## monoclinic C10H16N2S2 (space group C2/c)
HSE06 results
calculated smallest direct gap: 4.06 eV
calculated band gap including spin-orbit coupling: 4.05 eV